Calculated properties

Q: What does optB88-vdW give for Nb3AgHg (Fmm2, #42) (remark: doubtful: it includes the strain energy of another functional's geometry)?
A: The energy relative to the composition-weighted average of Nb3Ag2 and Nb3Hg2 in their I4/mmm forms is -20.48 meV atom⁻¹.